DFT results

With r²SCAN, we obtain for an In atom (with a share of the trapped electrons; neighbours O at 2.12, 2.14, 2.16 and 2.33 Å; nearest metal In at 2.90 Å; 3.68 Å from the defect) at an O vacancy holding one H (charge -1; as H on metal; the missing O was bonded to 3 In; nearest metals In at 2.0 Å, In at 2.2 Å, In at 2.3 Å, Ga at 3.2 Å and Zn at 3.6 Å) in amorphous InGaZnO4 of low density (4.75 g/cm³) (remark: such values missed their lab check, which had only other elements; a learned potential made the glass; it may ionize in a larger cell; metals trap two of the electrons, and in HSE06 such forms are almost never as stable as charge +1) a ¹¹⁵In quadrupolar coupling constant C_Q of 119 MHz and an EFG asymmetry parameter η of 0.58.

Calculations on the reaction O-H* + RuCpEt(CO)2 → O-Ru(C5H5)(CO)2* + C2H6 (RuCpEt(CO)2 = dicarbonyl(cyclopentadienyl)(ethyl)ruthenium) at a full inhibitor layer of acetic acid (bound by AcOH + OH* → C2H3O2* + H2O; 0.7 per nm²) on methyl-terminated amorphous SiO2 with residual OH (2.8 Si-CH3 and 1.4 OH per nm²), a model of SiOCH (surface cell area 1.45 nm²) with rev-vdW-DF2//r²SCAN+rVV10 (remark: not checked against measurements; one patch of a glass that a learned potential made; the slab may have a lower form) yield a ΔE‡ relative to the separated reactants of 1.73 eV, an energy barrier with respect to the adsorbed state of 2.26 eV, an increase in TS energy caused by the inhibitor, relative to the uninhibited surface, each at its best site of 0.89 eV, a ΔE, separated reactants → adsorbed products of -0.02 eV and a ΔE_r for non-interacting reactants going to non-interacting products of 0.21 eV.